Simulation summary

The (010) surface of GeSi4C [Imm2] (5.4 Å film) was studied in LDA, where its mean nearest-neighbour distance equals 2.116 Å, its film thickness t from the outermost nuclear positions equals 4.490 Å and its closest atom–atom distance equals 1.868 Å.
The (10-10) surface of wurtzite MgTe [P63mc] (15.8 Å film) was studied in r²SCAN, where its calculated smallest direct gap equals 3.056 eV. In the lab, bulk MgTe (β, wurtzite, P63mc) shows a band gap of 3.49 eV (direct).
Within SevenNet-l3i5 (machine-learned potential), Mg2CdZn3O6 [Cm] is found to have an E_f of -1.74 eV/atom.
Within r²SCAN, the (100) surface of Mo3 Nb1 W2 [C2/m, No. 12] (14.2 Å film) is found to have an electronic DOS in a window of about ±0.2 eV centered on the Fermi energy of 0.635 states/eV per atom.